Simulation summary

compound; system; method; remark; result
Co(CH2CHCH2)(CO)3(ads) → Co(CH2CHCH2)(CO)2(ads) + CO(ads) on mixed-terminated (Co/Si) CoSi2(110); -; optB88-vdW//rev-vdW-DF2; "this method puts whole depositions too far uphill; an adsorbed state has a lower form, perhaps behind a barrier"; energy of reaction with all species adsorbed separately -2.52 eV
H2(ads) → 2 H(ads) on Si-terminated NiSi2(111), Cl precoverage 9.5 nm⁻²; surface cell area 1.15 nm²; optB88-vdW//rev-vdW-DF2; "not checked against measurements; the surface itself rearranges"; energy of reaction with all species adsorbed separately -0.14 eV
the reaction Me-amd* + H2O* → HMe-amd* + OH* on Co(0001); HMe-amd: N,N'-dimethylacetamidine, Me-amd: N,N'-dimethylacetamidinate; optB88-vdW//rev-vdW-DF2; not checked against measurements; energy of reaction with all species adsorbed separately -0.23 eV
reaction SiH2I2* → SiH2I* + I* on Si-terminated PtSi(011) (axes b < a < c) precovered with 6.3 I per nm²; surface cell area 1.58 nm²; optB88-vdW//rev-vdW-DF2; "not checked against measurements; the surface itself rearranges"; energy of reaction with all species adsorbed separately 0.98 eV
OH-functionalized amorphous SiO2 (4.1 groups/nm²); "reaction O-H* + O-B(OiPr)2* → (O)2B(OiPr)* + iPrOH (later ligand exchange; following O-H* + B(OiPr)3 → O-B(OiPr)2* + iPrOH; the grafted B is bonded to one O of the surface), 1.45 nm² supercell"; HSE06-D3(BJ)//r2SCAN+rVV10 with a ωB97M-V cluster correction; "not checked against measurements; one patch of a glass that a learned potential made"; "ΔE_rxn (to separated products) 1.07 eV; reaction energy to the adsorbed products, before desorption 0.63 eV; energy change on desorption of the product molecule (adsorbed → gas) 0.43 eV"
elementary step *CH2 → *CH + *H over Sc/Si-terminated ScSi(010) (lattice parameters ordered c < a < b); -; r2SCAN+rVV10//rev-vdW-DF2; not checked against measurements; energy of reaction with all species adsorbed separately -0.21 eV
dissociation of adsorbed HCOOH into adsorbed CHOH and O on Rh(211) at an EtCp precoverage of 1.7 nm⁻²; surface cell area 1.78 nm²; rev-vdW-DF2; not checked against measurements; energy of reaction with all species adsorbed separately -0.35 eV
splitting of chemisorbed HCHO into adsorbed CH2 and an oxygen adatom on Al-terminated NiAl(100); -; rev-vdW-DF2; not checked against measurements; energy of reaction with all species adsorbed separately -1.35 eV
reaction Ru(Me-amd)2(CO)2* + H* → Ru(Me-amd)(CO)2* + HMe-amd* on Al/Ru-terminated RuAl(110); HMe-amd: N,N'-dimethylacetamidine, Me-amd: N,N'-dimethylacetamidinate; rev-vdW-DF2; this method puts whole depositions too far uphill; energy of reaction with all species adsorbed separately -0.32 eV
reaction Al(CH3CH(CH2)CH3)2(Me-amd)* → Al(CH3CH(CH2)CH3)(Me-amd)* + CH3CH(CH2)CH3* on Al/Cu-terminated η2-CuAl(001) (axes b < c < a); Me-amd: N,N'-dimethylacetamidinate; RPBE//rev-vdW-DF2; this method puts whole depositions too far uphill; energy of reaction with all species adsorbed separately -1.02 eV
reaction Al(Cp)* → Al* + (Cp)* on Al/Cu-terminated θ-CuAl2(101); -; optB88-vdW//rev-vdW-DF2; this method puts whole depositions too far uphill; energy of reaction with all species adsorbed separately 0.15 eV
elementary step Si3H8* → SiH3SiH2* + SiH3* on CoSi(100) (Co/Si termination) precovered with 1.9 Cp per nm²; surface cell area 1.56 nm²; optB88-vdW//rev-vdW-DF2; "not checked against measurements; an adsorbate has partly split; an adsorbed state may be short-lived; it may split as it lands"; energy of reaction with all species adsorbed separately -0.66 eV
vitreous HfSiO4; reaction Si-O + CH3OH → Si-OCH3 + H-O of one molecule with one Si-O bond, one representative site: d(Si–O) = 1.66 Å, attacked Si neighbors 4 O, leaving O neighbors 1 Si + 2 Hf, ∠Si–O–X = 100°, 101° from this bond; r2SCAN on r2SCAN+rVV10 geometries; "the same calculation in r2SCAN+rVV10 missed its lab check on reaction energies; a learned potential made the glass; other bonds change too; the search is unsure in glasses with a metal"; ΔE_rxn (vs. free molecule + empty glass, negative = favourable) 1.24 eV
F-terminated bixbyite Y2O3(111) (9.3 F nm⁻²); etch step HCl(g) → Cl (on 1 Y) + H (on 1 O) (HCl splitting its H-Cl bond, starting over Y and O), 1.94 nm² surface cell; HSE06-D3(BJ)//r2SCAN+rVV10; "not checked against measurements; the surface has many forms, and lower ones may exist"; reaction energy from the separated reactants to the product -1.72 eV
SiF2N(CH3)2(ads) → SiFN(CH3)2(ads) + F(ads) on C54-TiSi2(131) (Si/Ti termination, a < b < c); -; r2SCAN+rVV10//rev-vdW-DF2; not checked against measurements; energy of reaction with all species adsorbed separately -0.37 eV
reaction ZrCp2Cl2* + Al(CH3)3* → ZrCp2Cl* + Al(CH3)3Cl* on Al-terminated D023-ZrAl3(110); -; RPBE//rev-vdW-DF2; this method puts whole depositions too far uphill; energy of reaction with all species adsorbed separately 0.12 eV